Ca4P6N12S in I-43m; DFT-r2SCAN; elastic modulus c11: 214 GPa; elastic modulus c12: 114 GPa; elastic modulus c44: 66.0 GPa
rubidium samarium bismuth telluride (Rb3SmBi2Te6) in C2/m; r2SCAN+rVV10 (remark: 4f levels left out); calculated minimum direct band gap: 2.22 eV
silver arsenide (AgAs2) in P2_1/c; DFT-r2SCAN; hole mass 17° off the ab-plane normal: 0.25 mₑ; hole effective mass along b: 0.45 mₑ; hole band mass in a direction inclined at 17° to [100]: 1.4 mₑ
ScTiIr in Pnma; DFT-r2SCAN; real part ε_1 of the complex permittivity for 633 nm light: 3.6; imaginary permittivity ε″ at 633 nm: 18
Lu2Cu2In in P4/mbm; DFT-r2SCAN; shortest Cu–Cu bond length: 2.53 Å; Lu–Cu nearest-neighbor distance: 2.83 Å; Cu–In nearest-neighbor distance: 2.92 Å
V2MnFeIr2Al2 in P-4m2; r2SCAN+SOC; magneto-crystalline anisotropy energy density K_MCA: 0.62 MJ/m³; magnetic anisotropy ΔE: 0.40 meV per magnetic atom
calcium ruthenium rhodium arsenide (CaRuRhAs2) in I-4m2; DFT-r2SCAN; unscreened free-electron (Drude) plasma energy: 4.03 eV; minimum Drude plasma frequency over polarization directions: 3.91 eV; lowest bulk plasmon energy: 19.24 eV; solar-weighted absorptance of an optically thick sample: 49 %; VLT (10 nm film): 28 %; spectral extent of optical hyperbolicity: 0.00 eV
La-Rh-Ga compound La3Rh3Ga in Cmcm; DFT-r2SCAN; elastic modulus c44: 27.7 GPa; elastic modulus c55: 1.7 GPa; elastic modulus c66: 12.7 GPa
Sc3Zr2TaN6 in C2/m; DFT-r2SCAN; ratio of absorption cross-section to particle volume for a small sphere suspended in water at wavelengths of 400 to 700 nm: 49 μm²/μm³; ratio of absorption cross-section to particle volume for a small sphere suspended in water at wavelengths of 700 to 1350 nm: 2.7 μm²/μm³
Cs3Zr2P5S18 in Cc; r2SCAN+rVV10; energy offset between the first and second valence bands: 0.00 eV
Fe3OF5 in C2/m; DFT-HSE06; calculated minimum direct band gap: 2.20 eV
Pd5AgAs in P4/mmm; DFT-r2SCAN; formation energy: -0.22 eV per atom